Simulation summary

InYBa2Se5 (space group Cmc21, No. 36) was studied in r2SCAN+rVV10, where its lattice thermal conductivity along a at 300 K by the Boltzmann equation in r2SCAN equals 2.93 W/(m K), its lattice thermal conductivity along b at 300 K by the Boltzmann equation in r2SCAN equals 0.99 W/(m K), its lattice thermal conductivity along c at 300 K by the Boltzmann equation in r2SCAN equals 1.31 W/(m K), its free path beyond which half of the heat is carried at 300 K by the Boltzmann equation in r2SCAN equals 22.3 nm, its mean lattice thermal conductivity with one isotope of each element at 300 K by the Boltzmann equation in r2SCAN equals 1.76 W/(m K) and its share of the heat-carrying phonons' scattering that is by four-phonon collisions at 300 K by the Boltzmann equation in r2SCAN equals 6.5 %.
Within r²SCAN, Ga5Au3Sc2 (space group Cmc21, No. 36) is found to have a volume of 17.9 Å³ per atom.
CdBeGe2As4 (space group I-42m, No. 121) was studied in HSE06, where its calculated least direct gap equals 0.31 eV, its density equals 5.27 g/cm³ and its energy above competing phases equals 52 meV/atom.
Pt4Ir5 (space group I4/mmm, No. 139) was studied in Ziman's formula (on r2SCAN's electron-phonon coupling, with PBEsol's spin-orbit correction), where its rise of the phonon-limited resistivity with temperature at 300 K in r2SCAN, with any correction for spin-orbit coupling equals 0.353 % per K.
Within r²SCAN, Cd2K3SbO6 (space group C2/m, No. 12) is found to have an energy of formation of -1.62 eV per atom.
Within r2SCAN+U, V6O13 (space group C2/m, No. 12) is found to have a density of 3.92 g/cm³, an energy above competing phases of -2 meV/atom and a states at Fermi level of 0.10 per eV per atom. In experiments on V6O13 (C2/m), the density is 3.9 g/cm³ (monoclinic).
Within PBEsol+U, on the structure from r2SCAN+U, Fe2O(PO4) (space group C2/c) is found to have an electronic permittivity of 8.12.
A (11-2) slab of Cd2HgO3 (space group C2/m, No. 12) was studied in r²SCAN, where its surface energy equals 0.53 J/m².
The (111) surface of Fe3Ir5 (space group Cmmm) was studied in r²SCAN, where its surface energy equals 2.69 J/m².
Within Boltzmann equation in r2SCAN, In7Ni3 (space group Im-3m, No. 229) is found to have a share of the lattice thermal conductivity that is tunnelling between modes at 300 K by the Boltzmann equation in r2SCAN of 11.95 % and a mean width of the phonons, as a share of their frequency, in r2SCAN at 300 K of 3.8 %.
A (121) slab of NiCoMg (space group Imma, No. 74) was studied in r²SCAN, where its surface energy equals 1.83 J/m².
Within r2SCAN+rVV10, ScRhTe (space group F-43m) is found to have a net moment of 0.00 μB per atom.
Within r²SCAN, LaTe3 (space group Cmcm, No. 63) is found to have a density of 6.50 g/cm³, an energy above competing phases of -13 meV/atom, a cohesive energy of 3.92 eV/atom and a states at Fermi level of 0.20 per eV per atom. In the lab, it shows a density of 6.88 g/cm³ (orthorhombic (pseudotetragonal)).
Within r2SCAN+rVV10, a (001) slab of ScBi3Se6 (space group P21/m, No. 11) is found to have a surface energy of 0.36 J/m².
Cs2OsO5 (space group Fmm2) was studied in r²SCAN, where its volume equals 24.2 Å³ per atom.
Within r2SCAN, intrinsic part, bands filled at 300 K, Pt3Se2 (space group R32) is found to have a spin Hall conductivity in r2SCAN with the spin along its own flow of 77 ħ/e S/cm and a spin Hall conductivity in r2SCAN of 316 ħ/e S/cm.
Within r²SCAN, Al2MgSi2 (space group P-3m1, No. 164) is found to have a volume of 19.1 Å³ per atom.
A (0001) slab of Ta2Ca4O9 (space group P-3c1, No. 165) was studied in r²SCAN, where its surface energy equals 0.86 J/m².
Gd3YO6 (space group R-3) was studied in HSE06, on the structure from r2SCAN, of the electrons alone, at long wavelengths, where its birefringence equals 0.015 and its refractive index equals 1.920.
Within Boltzmann equation in r2SCAN+rVV10, In2GeTe (space group I-42d, No. 122) is found to have a share of the lattice thermal conductivity that is tunnelling between modes at 300 K by the Boltzmann equation in r2SCAN of 1.84 %, a ratio of the best direction's lattice thermal conductivity to the worst's at 300 K by the Boltzmann equation in r2SCAN of 1.15, a lattice thermal conductivity in its worst direction at 300 K by the Boltzmann equation in r2SCAN of 4.90 W/(m K), a mean width of the phonons, as a share of their frequency, at 300 K by the Boltzmann equation in r2SCAN of 1.04 % and a mean lattice thermal conductivity in r2SCAN with dispersion forces at 300 K of 5.4 W/(m K).
Th3Te4 (space group Cmmm, No. 65) was studied in r²SCAN, where its energy of formation equals -1.33 eV per atom.
SnSiTe3 (space group P-31m, No. 162) was studied in r2SCAN+rVV10, where its net moment equals 0.00 μB per atom.
Within r2SCANh, Zr3SiO8 (space group I-42m, No. 121) is found to have a static permittivity of 20.5.
Within r²SCAN, Mn3Rh13 (space group Amm2) is found to have an energy of formation of -0.16 eV per atom.